HSE06 ΔSCF on r²SCAN+rVV10 geometries gives an F atom (in C2F3O2; bonded to C; one of 3 alike) of reacted CF3COOH (split into C2F3O2 (on Cu) and H (on O)) on clean Cu2O(111) surface (adsorption density 0.81 nm⁻²) (remark: its lab check passed, but had no case like this; another termination may be more stable; the surface is metastable, as it has a lower form; includes a rearrangement of the slab; other products may be lower; less sure, as electrons probably drifted into a level that the hole pulls down) an EB(F 1s) (adsorbate-free surface E_vac = 0, calibrated to one experimental line) of 692.90 eV.
HSE06 ΔSCF on r²SCAN+rVV10 geometries predicts that an F atom (bonded to Hf; one of 2 alike) of intact adsorbed HfF4 on hydroxylated m-ZrO2(-111) at a bridging OH coverage of 4.5 nm⁻² (adsorption density 0.75 nm⁻²) (remark: its lab check passed, but had no case like this; a bond of the surface opens) has an EB(F 1s) (adsorbate-free surface E_vac = 0, calibrated to one experimental line) of 689.52 eV.
PBEsol ΔSCF on r²SCAN+rVV10 geometries gives a surface F atom (bonded to Hf; 0.5 Å below the adsorbate-free surface's top heavy atom; one of 2 alike) beside intact adsorbed CoCp(CO)2 on fluorinated (-111) face of monoclinic-phase HfO2 carrying 18.3 fluorine atoms per square nanometer (adsorption density 0.76 nm⁻²) (remark: its lab check passed, but had no case like this; the surface is metastable, as it has a lower form; a bond of the surface opens; less sure, as electrons probably drifted into a level that the hole pulls down) an EB(F 1s) (adsorbate-free surface E_vac = 0, calibrated to one experimental line) of 691.06 eV.
PBEsol ΔSCF on r²SCAN+rVV10 geometries gives a surface F atom (bonded to Zn; 2.4 Å below the adsorbate-free surface's top heavy atom) beside reacted SiCl4 (split into Cl3Si (on O) and Cl (on Zn)) on fluorinated wurtzite ZnO(10-10) with 11.9 F per nm² (adsorption density 0.75 nm⁻²) (remark: its lab check passed, but had no case like this; the surface is metastable, as it has a lower form; other products may be lower) an EB(F 1s) (adsorbate-free surface E_vac = 0, calibrated to one experimental line) of 690.68 eV.